1. Mg5Sc [Cmmm]: DFT (r2SCAN) ε_2 at 3 eV excluding the intraband (Drude) term 11, ε_2 at 5 eV excluding the intraband (Drude) term 1.6
2. Ta5Hf [Cmmm]: DFT (r2SCAN) ε_2 at 0.5 eV excluding the intraband (Drude) term 120, ε_2 at 0.75 eV excluding the intraband (Drude) term 60, ε_2 at 1 eV excluding the intraband (Drude) term 26, ε_2 at 1.25 eV excluding the intraband (Drude) term 15, ε_2 at 1.5 eV excluding the intraband (Drude) term 10, ε_2 at 2 eV excluding the intraband (Drude) term 6.4
3. WNb2 [I4/mmm]: DFT (r2SCAN) ε_2 at 0.5 eV excluding the intraband (Drude) term 44, ε_2 at 0.75 eV excluding the intraband (Drude) term 48, ε_2 at 1 eV excluding the intraband (Drude) term 31, ε_2 at 1.25 eV excluding the intraband (Drude) term 24, ε_2 at 1.5 eV excluding the intraband (Drude) term 22, ε_2 at 2 eV excluding the intraband (Drude) term 24
4. GaNb5 [Cmmm]: DFT (r2SCAN) ε_2 at 3 eV excluding the intraband (Drude) term 18, ε_2 at 5 eV excluding the intraband (Drude) term 14
5. Ni2TiZr [P21/m]: DFT (r2SCAN) ε_2 at 0.5 eV excluding the intraband (Drude) term 62, ε_2 at 0.75 eV excluding the intraband (Drude) term 59, ε_2 at 1 eV excluding the intraband (Drude) term 41, ε_2 at 1.25 eV excluding the intraband (Drude) term 35, ε_2 at 1.5 eV excluding the intraband (Drude) term 28, ε_2 at 2 eV excluding the intraband (Drude) term 22
6. AlAu6Cu2 [C2/m]: DFT (r2SCAN) ε_2 at 3 eV excluding the intraband (Drude) term 8.1, ε_2 at 5 eV excluding the intraband (Drude) term 5.0
7. AlInCr4C2 [P-6m2]: DFT (r2SCAN) ε_2 at 0.5 eV excluding the intraband (Drude) term 27, ε_2 at 0.75 eV excluding the intraband (Drude) term 34, ε_2 at 1 eV excluding the intraband (Drude) term 37, ε_2 at 1.25 eV excluding the intraband (Drude) term 32, ε_2 at 1.5 eV excluding the intraband (Drude) term 25, ε_2 at 2 eV excluding the intraband (Drude) term 24
8. ZnIr4Ta3 [P4/mmm]: DFT (r2SCAN) ε_2 at 3 eV excluding the intraband (Drude) term 24, ε_2 at 5 eV excluding the intraband (Drude) term 12
9. Mg2La [P6/mmm]: DFT (r2SCAN) ε_2 at 0.5 eV excluding the intraband (Drude) term 65, ε_2 at 0.75 eV excluding the intraband (Drude) term 57, ε_2 at 1 eV excluding the intraband (Drude) term 41, ε_2 at 1.25 eV excluding the intraband (Drude) term 33, ε_2 at 1.5 eV excluding the intraband (Drude) term 35, ε_2 at 2 eV excluding the intraband (Drude) term 18
10. RhWTa6 [I4/mmm]: DFT (r2SCAN) ε_2 at 0.5 eV excluding the intraband (Drude) term 78, ε_2 at 0.75 eV excluding the intraband (Drude) term 50, ε_2 at 1 eV excluding the intraband (Drude) term 47, ε_2 at 1.25 eV excluding the intraband (Drude) term 45, ε_2 at 1.5 eV excluding the intraband (Drude) term 35, ε_2 at 2 eV excluding the intraband (Drude) term 25
11. Ag8Cu [Immm]: DFT (r2SCAN) ε_2 at 3 eV excluding the intraband (Drude) term 1.6, ε_2 at 5 eV excluding the intraband (Drude) term 4.0
12. Cu10ZrLa [Pmmm]: DFT (r2SCAN) ε_2 at 0.5 eV excluding the intraband (Drude) term 97, ε_2 at 0.75 eV excluding the intraband (Drude) term 64, ε_2 at 1 eV excluding the intraband (Drude) term 40, ε_2 at 1.25 eV excluding the intraband (Drude) term 27, ε_2 at 1.5 eV excluding the intraband (Drude) term 17, ε_2 at 2 eV excluding the intraband (Drude) term 13